Simulation summary

With MN12-SX, we obtain for Cr$_2$C (I4/mcm) a theoretical bandgap of 0.00 eV. With HSE06, we obtain for a (010)-oriented surface of NiPuC$_2$ (Amm2) (film 6.8 angstroms in thickness) a theoretical bandgap of 0.00 eV. With GGA-PBEsol, we obtain for Pb$_6$SeS$_3$Te$_2$ (C2) (remark: doubtful: the gap is so narrow that the bands may be crossed or inverted) a theoretical bandgap of 0.10 eV. Calculations on a slab cut parallel to the (100) plane of FeHf$_4$ (≈12-Å-thick layer) with HSE06 yield a theoretical bandgap of 0.00 eV.